Calculated properties

MACE-MPA-0 (machine-learned potential) run on orthorhombic IrCu3Al8 (C222), +3% biaxial strain in the (001) plane finished: volume = 15.7 Å³ per atom